Computed values

transition-state theory on r2SCAN+rVV10 gives MoF6 adsorbed on HfO2 (amorphous, bare surface) (1.19 nm² surface unit cell) (remark: a lower, reacted state exists; includes a rearrangement of the surface; one patch of a glass that a learned potential made) an activation energy of non-dissociative desorption at 250 °C (Arrhenius) of 2.98 eV, a log10 of the pre-exponential for desorption of the adsorbed molecule without reaction, in s⁻¹, at 250 °C of 17.7, a 150 °C rate constant for desorption as the intact molecule, as log10(k/s⁻¹) of -17.8, a 250 °C rate constant for desorption as the intact molecule, as log10(k/s⁻¹) of -11.0, a 350 °C rate constant for desorption as the intact molecule, as log10(k/s⁻¹) of -6.4 and a 450 °C rate constant for desorption as the intact molecule, as log10(k/s⁻¹) of -3.1.
transition-state theory on r2SCAN+rVV10 gives methoxo(methyl)bis(methylcyclopentadienyl)hafnium adsorbed on a full inhibitor layer of butanethiol (bound by BuSH → C4H9S* + ½ H2; 6.1 per nm²), less one molecule per cell, on bare W(110) surface (1.48 nm² surface unit cell) (remark: not checked against measurements; the reference layer relaxed to a lower form; with estimated vibrations) an activation energy of non-dissociative desorption at 250 °C (Arrhenius) of 0.61 eV, a log10 of the pre-exponential for desorption of the adsorbed molecule without reaction, in s⁻¹, at 250 °C of 18.8, a 150 °C rate constant for desorption as the intact molecule, as log10(k/s⁻¹) of 11.5 and a 250 °C rate constant for desorption as the intact molecule, as log10(k/s⁻¹) of 12.9.
transition-state theory on optB88-vdW//r2SCAN+rVV10 gives Co(CO)3(NO) adsorbed on non-crystalline SiO2 with 4.1 surface OH groups per square nanometer (1.45 nm² surface unit cell) (remark: not checked against measurements; one patch of a glass that a learned potential made; the slab has a lower form) an activation energy of non-dissociative desorption at 250 °C (Arrhenius) of 0.75 eV, a 150 °C rate constant for desorption as the intact molecule, as log10(k/s⁻¹) of 8.6, a 250 °C rate constant for desorption as the intact molecule, as log10(k/s⁻¹) of 10.3, a 350 °C rate constant for desorption as the intact molecule, as log10(k/s⁻¹) of 11.5 and a 450 °C rate constant for desorption as the intact molecule, as log10(k/s⁻¹) of 12.3.
transition-state theory on optB88-vdW//r2SCAN+rVV10 gives RuO4 adsorbed on a full inhibitor layer of benzenethiol (bound by PhSH → C6H5S* + ½ H2; 1.9 per nm²), less one molecule per cell, on bare Ru(0001) (1.57 nm² cell) (remark: not checked against measurements; with estimated vibrations) an activation energy of non-dissociative desorption at 250 °C (Arrhenius) of 4.14 eV, a 150 °C rate constant for desorption as the intact molecule, as log10(k/s⁻¹) of -31.6, a 250 °C rate constant for desorption as the intact molecule, as log10(k/s⁻¹) of -22.1 and a 350 °C rate constant for desorption as the intact molecule, as log10(k/s⁻¹) of -15.7.